At the optB88-vdW level, MoSi7Se8S7Cl (space group P1, no. 1) shows a calculated energy band gap of 0.84 eV.
At the hybrid DFT (HSE06) level, CsPrPdO3 (space group C2/m) shows a ρ of 6.68 g/cm^3 and an energy above the convex hull of competing phases of -26 meV atom⁻¹.
According to DFT (r2SCAN), ordered Ba1.5Sr0.5ZrNbO6 (space group P-3, no. 147) has a high-frequency dielectric constant ε∞ (r2SCAN) of 5.23.
At the DFT (r2SCAN) level, CaTe2O5 (space group P42/nbc, no. 133) shows a G of 26 GPa and a Young modulus of 65 GPa.
According to the study of a defect (r2SCAN+rVV10, against HSE06's band edges, with one trapped carrier's self-interaction removed), P_S in NaScS2 (space group R-3m, no. 166) has a defect formation energy at mid-gap under the most favorable growth conditions of 1.13 eV.
According to r2SCAN+rVV10, CoSiN2 (space group Pna21) has a bulk modulus K of 217 GPa.
At the DFT (PBEsol) level, YNi3P3 (space group I4/mmm) shows a ρ of 5.98 g/cm^3, an energy above the convex hull of competing phases of 61 meV atom⁻¹ and a total DOS at the Fermi energy of 0.51 per eV per atom.
At the hybrid DFT (HSE06) level, Na12Nb4O15(O2) (space group P1, no. 1) shows a calculated direct band gap of 5.00 eV, a calculated band gap with SOC of 4.99 eV, a ρ of 3.78 g/cm^3 and an energy above the convex hull of competing phases of 39 meV atom⁻¹.
According to DFT (r2SCAN), In2HfO5 (space group Pnma) has a ρ of 7.91 g/cm^3, an energy above the convex hull of competing phases of 109 meV atom⁻¹ and an atomisation energy per atom of 5.64 eV/atom.
At the r2SCAN+rVV10 level, the (11-1) surface of Li2GdSiN3 (space group C2/m) shows a surface energy γ of 0.96 J/m2.
At the DFT (r2SCAN) level, KOsO3 (space group Cmmm) shows a ρ of 7.32 g/cm^3 and an atomisation energy per atom of 4.95 eV/atom.
According to HSE06+D3, (C3AsN3BrF7)(C3AsN3F8)3 (space group P1, no. 1) has a ΔEf of -1.25 eV/atom.
According to DFT (r2SCAN), Rb5AgP2 (space group R-3m, no. 166) has a G of 7 GPa and a Young modulus of 19 GPa.
According to DFT (r2SCAN), lithium gadolinium double molybdate (space group P2/c, no. 13) (remark: the magnetic order is undecided) has a maximum local magnetic moment of 6.84 Bohr magnetons, a μ_0M_s of 0.00 T and an energetic preference for ferromagnetism over the lowest-lying alternative ordering of 0.0 meV per magnetic atom.
At the DFT (r2SCAN) level, the (11-2) facet of La6O8(O2) (space group C2/m, no. 12) shows an IP of 4.92 eV.
According to DFT (r2SCAN), RbAl9Ti2O18 (space group P-3m1, no. 164) has a cell volume per atom of 12.0 Å3/atom.
According to DFT (r2SCAN), CrTi4N5 (space group I4/mmm, no. 139) has a G of 197 GPa and a Young modulus of 481 GPa.
According to r2SCAN+rVV10, the (011) surface of AcSiSe3 (space group P21/c) has a χ (semilocal DFT) of 2.46 eV and a semilocal ionisation potential IP = E_vac − EV of 5.21 eV.
According to r2SCAN+rVV10, SrScSb (space group P4/nmm) has a ρ of 4.72 g/cm^3, an energy above the convex hull of competing phases of 60 meV atom⁻¹, an atomisation energy per atom of 3.94 eV/atom and a total DOS at the Fermi energy of 0.62 per eV per atom.
According to r2SCAN+U, Ra3Mo2O9 (space group R-3c, no. 167) has a cell volume per atom of 15.7 Å3/atom.
According to r2SCAN+rVV10, La2O(CO3)2 (space group P42/m) has a ρ of 3.51 g/cm^3, an energy above the convex hull of competing phases of 134 meV atom⁻¹ and an atomisation energy per atom of 6.53 eV/atom.
According to r2SCAN+rVV10, Ti20S21 (space group Imm2, no. 44) has a ΔEf of -1.66 eV/atom.
According to DFT (r2SCAN), interstitial H in CoRh2 (space group P-62m) has a change in total magnetic moment of the cell on adding one H atom of -0.01 Bohr magnetons and a loss of net moment upon insertion of a single hydrogen atom of 0.01 Bohr magnetons.
At the r2SCAN+rVV10 level, CaMgS2 (space group Fd-3m, no. 227) shows a minimum interband spacing to the next-higher band over near-edge electron states of 0.16 eV, an effective electron mass mn* in the direction of lowest mass of 0.50 mₑ, a m*e along the heaviest axis of 0.50 mₑ, a splitting between the spin-up and spin-down conduction band minima of 0.00 eV, an interband spacing to the next-higher band at the electron band edge of 0.17 eV and a smallest energy separation to the next band among states near the valence band maximum of 0.00 eV.
At the r2SCAN+rVV10 level, a neutral Sb vacancy in Bi3SbS6 (space group R-3m) (Sb-rich) shows an E_form of 2.26 eV.
According to DFT (r2SCAN), Ta6IrGa3 (space group Amm2, no. 38) has a cell volume per atom of 16.7 Å3/atom.
At the HSEsol level, Ba24In15SbP32 (space group P1, no. 1) shows a ΔEf of -0.94 eV/atom.
According to hybrid DFT (HSE06), orthorhombic perovskite NaCoF3 has a ΔEf of -2.67 eV/atom.
At the DFT (r2SCAN) level, Co2Rh (space group C2/m, no. 12) shows a G of 86 GPa and a Young modulus of 227 GPa.
According to r2SCAN+rVV10, the (0001) surface of Li2Ge(OH)6 (space group P-3) has a surface energy γ of 0.34 J/m2.
At the DFT (r2SCAN) level, the (01-18) surface of Li2AuSc2O4Cl (space group R-3m) shows a surface energy γ of 0.63 J/m2.
At the hybrid DFT (HSE06) level, TaBO4 (space group I41/amd) shows a magnetic moment per atom of 0.00 Bohr magnetons per atom.